DFT-HSE06 run on triclinic CsAg3F6 [P1], Hg-on-Ag substitution (Hg(Ag)) (site 1 of 3), substitution level 1/9 finished: calculated energy gap between occupied and unoccupied states = 2.075 eV, M_tot per cell = 1 μB, largest on-site spin moment = 0.596 μB
DFT-HSE06 run on K2PbCr2O8 [R-3m], neutral O vacancy (site 2 of 2), 26-atom cell finished: calculated energy gap between occupied and unoccupied states = 1.261 eV, M_tot per cell = 2 μB, largest on-site spin moment = 1.490 μB
DFT-HSE06 run on orthorhombic In3Ga5P2Sb6 [Pmm2], neutral missing P atom (v(P)) (next to 4 Ga), 32-atom supercell finished: calculated energy gap between occupied and unoccupied states = 0.000 eV
vdW-DF2 run on tetragonal HgGa2Po4 [I-42m], Zn-on-Ga substitution (Zn(Ga)), substitution level 1/10 finished: calculated energy gap between occupied and unoccupied states = 0.000 eV
HSEsol run on monoclinic titanium trisulfide [P21/m], Ir-on-S substitution (Ir(S)) (site 2 of 3), substitution level 1/24 finished: calculated energy gap between occupied and unoccupied states = 0.793 eV, M_tot per cell = 1 μB, largest on-site spin moment = 0.687 μB
DFT-PBEsol run on monoclinic Ga2AsSb [Cm] finished: calculated energy gap between occupied and unoccupied states = 0.000 eV
DFT-PBEsol run on triclinic Cu4Hg2Sn2Te7I [P1], pair in the middle configuration finished: calculated energy gap between occupied and unoccupied states = 0.000 eV
r2SCAN+SOC run on rhombohedral InGa5Sb6 [R3], neutral interstitial Ga (Ga(i)), 24-atom supercell finished: calculated energy gap between occupied and unoccupied states = 0.000 eV
DFT-HSE06 run on ferroelectric lithium tantalate, Se-on-Li substitution (Se(Li)), substitution level 1/8 finished: calculated energy gap between occupied and unoccupied states = 0.000 eV, M_tot per cell = 1 μB, largest on-site spin moment = 0.404 μB
HSE06+D3(BJ) run on triclinic Pt4S3Se4Te [P1] (remark: doubtful: it relaxed to a cell whose proportions differ from the given one's by over 8%) finished: calculated energy gap between occupied and unoccupied states = 0.000 eV
MS-PBEl run on monoclinic InGa4AlSb6 [Cm], neutral missing Sb atom (v(Sb)) (site 2 of 4), 36-atom supercell finished: calculated energy gap between occupied and unoccupied states = 0.000 eV
DFT-r2SCAN run on scheelite lutetium orthovanadate, Dy-on-Lu substitution (Dy(Lu)), doped with 12.5% dysprosium finished: calculated energy gap between occupied and unoccupied states = 0.000 eV